Simulation summary

HSE06+D3 run on triclinic C₂₈H₁₂F₄N₄O₂S₂ (P1̄, triclinic), at 2 GPa finished: largest F–ligand distance in the first coordination shell = 1.329 Å, relative volume variation = -11.10 %
r2SCAN+D3(BJ) run on rhombohedral ordered In₀.₇₅Ga₀.₂₅Se (R3m, rhombohedral) finished: harmonic average of the effective mass of holes over crystal directions = 0.234 m₀
PET-OMat-S (machine-learned potential) run on cubic NbRu₄Al (F4̄3m, cubic) finished: heat of formation = 0.01 eV per atom
SevenNet-l3i5 (machine-learned potential) run on tetragonal Zr₂MnPt₉ (P4/mmm, tetragonal) finished: mean atomic volume = 16.3 Å^3/atom
r2SCAN meta-GGA run on YFeO3 (P4mm) (remark: not the ground state) finished: net magnetic moment μ = 1.00 μB per atom
HSE06 hybrid DFT run on trigonal Cs₂NiTeO₆ (P3̄m1, trigonal), at 4 GPa finished: unit-cell parameter a = 6.212 Å, c = 5.007 Å, density = 5.439 g/cm^3, average nearest-neighbor distance = 2.136 Å, smallest first-neighbour distance of nickel = 1.884 Å, largest Ni–ligand distance in the first coordination shell = 1.884 Å
GW (G₀W₀@r2SCAN) run on triclinic C₁₀H₄Cl₂N₂S (P1̄, triclinic), at 6 GPa finished: calculated lowest direct bandgap = 2.494 eV
DFT (PBEsol) run on Nb8In (I4/mmm) (remark: without LO-TO splitting) finished: highest Γ-point phonon frequency = 235 cm-1
vdW-DF run on tetragonal Mg₂CuAlSe₄ (I4̄2m, tetragonal) finished: mean atomic volume = 25.9 Å^3/atom
MACE-MPA-0+D3(BJ) (machine-learned potential) run on LiAg2Cl3 (Cmcm) finished: heat of formation = -1.04 eV per atom
r2SCAN meta-GGA run on monoclinic Sr₃Ag₄Si₂ (C2/m, monoclinic), on the lattice of Sr3Zn4Si2 finished: near-Fermi-level density of states (DOS, window half-width ≈ 0.2 eV) = 0.341 states/eV per atom
r2SCAN+SOC run on trigonal ZnSiSe (P3m1, trigonal) finished: heat of formation = 0.11 eV per atom
LMBJ run on tetragonal BNH₂ (P4₃2₁2, tetragonal), at 2 GPa finished: conduction-band effective mass = 1.72 m₀
CHGNet 0.3.0 (machine-learned potential) run on ilmenite-type zinc tin trioxide (R3̄, rhombohedral), -2% uniaxial strain along [0001] finished: energy relative to the unstrained structure = 1.397 meV atom⁻¹, stress along the uniaxial loading direction (positive for tension) = -1.897 GPa
DFT (PBEsol) run on rhombohedral CuNiAl₁₂ (R3̄, rhombohedral), -1% uniaxial strain along [11-20] finished: near-Fermi-level density of states (DOS, window half-width ≈ 0.4 eV) = 0.398 states/eV per atom, energy relative to the unstrained structure = 0.642 meV atom⁻¹, stress along the uniaxial loading direction (positive for tension) = -1.334 GPa
MACE-MPA-0 (machine-learned potential) run on Zr2Ni4GaSb (P-3m1), +2% uniaxial strain along [1-100] finished: energy relative to the unstrained structure = 3.399 meV atom⁻¹, stress along the uniaxial loading direction (positive for tension) = 3.507 GPa
r2SCAN meta-GGA run on tetragonal Ti₄MoAl₃ (P4/mmm, tetragonal), on the lattice of Ti4MoRu3 finished: average nearest-neighbor distance = 2.666 Å, average Al-site bond length (8 nearest neighbors) = 2.700 Å
DFT (PBEsol) run on orthorhombic Ba₄GeTeIBr (Imma, orthorhombic), Imma order with 100% unlike pairs finished: mean atomic volume = 40.4 Å^3/atom
SG4 run on tetragonal CaMgSb₂ (I4/mmm, tetragonal) finished: bulk modulus K = 42 GPa
EAM (force field) run on Pd2PtNi5 (Cmmm) finished: mean atomic volume = 12.3 Å^3/atom
r2SCAN meta-GGA run on rhombohedral TiAg (R3̄m, rhombohedral) finished: near-Fermi-level density of states (DOS, window half-width ≈ 0.4 eV) = 1.176 states/eV per atom
DFT (PBEsol) run on monoclinic Zn₂MoO₄ (C2/c, monoclinic) (remark: doubtful: the cell may not be fully relaxed) finished: conduction-band effective mass = 0.44 m₀
PET-MAD-S 1.6 (machine-learned potential) run on ScInTe2 (P-3m1) finished: Voigt–Reuss–Hill shear modulus = 20.20 GPa, aggregate Young's modulus Y (VRH) = 49.34 GPa, elastic stiffness coefficient c11 = 54.09 GPa, elastic stiffness coefficient c12 = 12.56 GPa, elastic stiffness coefficient c13 = 19.48 GPa, elastic stiffness coefficient c33 = 54.59 GPa
r2SCAN meta-GGA run on orthorhombic Hf₃InP (Cmcm, orthorhombic), +0.8% uniaxial strain along [010] finished: mean atomic volume = 20.8 Å^3/atom
PBEsol+DMFT run on orthorhombic CuPbMg₂O₄ (Pmm2, orthorhombic) finished: largest long-lived d-shell local moment in the paramagnetic state = 0.834 μB, maximum instantaneous local moment of a d shell = 0.935 μB
DFT-LDA run on tetragonal Fe₂WCSn (P4/mmm, tetragonal), +2% biaxial strain in the (001) plane, other dimensions held finished: net magnetic moment μ = 0.65 μB per atom
MACE-MPA-0 (machine-learned potential) run on Fe2Pd8Co (C2/m) finished: mean atomic volume = 14.6 Å^3/atom
MS-PBEl run on Ti2AlC MAX phase (P63/mmc) finished: near-Fermi-level density of states (DOS, window half-width ≈ 0.2 eV) = 0.340 states/eV per atom
r2SCAN+rVV10 run on monoclinic CoI₃ (C2/m, monoclinic), +0.8% uniaxial strain along [010] (remark: doubtful) finished: harmonic average of the effective mass of holes over crystal directions = 1.315 m₀
MACE-MPA-0 (machine-learned potential) run on hexagonal Au₃Cu (P6₃/mmc, hexagonal) finished: Debye temperature ΘD from the average sound velocity = 156.4 K
r2SCAN meta-GGA run on monoclinic ordered Rb₁.₅Cs₀.₅AgBi (Pm, monoclinic) finished: Debye temperature ΘD from the average sound velocity = 104.7 K
r2SCAN meta-GGA run on tetragonal Hf₃C₂ (P4/mbm, tetragonal) (remark: doubtful) finished: near-Fermi-level density of states (DOS, window half-width ≈ 0.2 eV) = 0.582 states/eV per atom